Q: What does r2SCAN give for Sr10Ce2Cu3O6N6 (space group Immm)?
A: The formation energy is -1.79 eV/atom.

As measured, PbSiO3 (P2/c) has a formation enthalpy of -273.83 kcal/mol, or -2.3749 eV/atom (alamosite).
Task: estimate the HSE06 result for PbSiO3 (space group P2/c).
Answer: formation energy -2.23 eV/atom

Q: What does r2SCAN give for HfFeOs2Al2 (space group P-3m1, no. 164)?
A: The density is 12.71 g/cm³, the cohesive energy is 6.18 eV/atom and the states at Fermi level is 0.352 per eV per atom.

Q: What does HSE06 give for Na7AgSi8O8N8 (space group P1, no. 1)?
A: The calculated band gap is 4.55 eV.